Crystal & Symmetry & Case & Method & Remark & Result \\
\hline
monoclinic NdO4Ta & P2_1/c & (012) slab & DFT (r2SCAN) & - & surface energy 1.02 J/m2 \\
half-Heusler CoSbTi & - & - & DFT (r2SCAN) & - & density 7.57 g/cm³; energy above competing phases -280 meV/atom; cohesive energy 4.64 eV/atom \\
PdTiTa2(PO4)6 & R3 & - & r2SCANh & - & formation energy -2.49 eV/atom \\
trigonal C2K2Ni & P-3m1 & - & hybrid DFT (HSE06) & - & calculated least direct gap 1.12 eV \\
LiPN2 & I-42d & - & DFT (r2SCAN) & - & formation energy -0.96 eV/atom \\
orthorhombic Al7As6LiSe2 & Pmc2_1 & - & G0W0 with spin-orbit coupling & - & calculated band gap 2.88 eV \\
Sr2ZnO3 & Pnma & - & DFT (r2SCAN) & - & volume 14.8 Å³/atom \\
Co47Si23BH & Pm & - & DFT (r2SCAN) & - & bulk modulus 228 GPa \\
tetragonal NbRe4Ta4W & I4/mmm & (100) slab & DFT (r2SCAN) & - & work function 4.76 eV \\
Li2Cu4Cd4ZnIn4GeSe16 & Pmm2 & - & r2SCAN+rVV10 & - & magnetic moment 0.00 μB/atom \\
trigonal Bi6CaS9 & P-31m & (0001) slab & DFT (r2SCAN) & on (0001), next to Bi & barrier to splitting gaseous CO2 in r2SCAN 1.12 eV; barrier to splitting adsorbed CO2 in r2SCAN 1.35 eV; transition-state energy for splitting CO2 in r2SCAN 1.12 eV \\
orthorhombic NiO16V3Y4 & C222 & - & r2SCAN+U & - & largest atomic moment 0.62 μB; magnetisation 0.00 T; lead of parallel spins over the best other order -2 meV per magnetic atom \\
monoclinic Al2BiO6Y & P2_1/m & - & hybrid DFT (HSE06) & - & calculated least direct gap 4.75 eV; calculated band gap with spin-orbit coupling 3.83 eV \\
rhombohedral AgC32Co8Li7O32 & R3m & - & hybrid DFT (HSE06) & - & calculated band gap with spin-orbit coupling 4.62 eV \\
orthorhombic BaGeSi3Sr & Pnma & - & hybrid DFT (HSE06) & - & calculated band gap 1.20 eV \\
Ga2GeSiSe2 & R3m & (0001) surface & r2SCAN+rVV10 & - & surface energy 0.13 J/m2 \\
Ta5ReSi2 & P-4m2 & interstitial O & DFT (r2SCAN) & - & volume that one added O atom takes up 11.7 Å³; change of the cell's net moment with one O atom added 0.00 μB \\
Co2Sn3Te3 & R-3 & (10-11) surface & RPBE & - & adsorption energy of C by RPBE 3.78 eV; adsorption energy of CH3 by RPBE 0.56 eV; adsorption energy of C less that of CH3 by RPBE 3.23 eV \\
Li5Ag3Sn4O12 & C2/m & - & hybrid DFT (HSE06) & - & calculated least direct gap 2.89 eV \\
trigonal Al3LiPd2 & P-3m1 & - & DFT (r2SCAN) & - & volume 14.0 Å³/atom \\
trigonal B12CeIn9O36Sc2 & P312 & - & DFT (r2SCAN) & - & shear modulus 72 GPa; Young's modulus 188 GPa \\
orthorhombic HfLi2O3 & Cmmm & - & DFT (r2SCAN) & - & volume 10.6 Å³/atom \\
Cs2KCu44Ag6 & P-3 & - & DFT (r2SCAN) & - & magnetic moment 0.00 μB/atom \\
tetragonal Cs2Nb3O10Sr2 & I4/mmm & - & r2SCAN+rVV10 & - & formation energy -3.00 eV/atom \\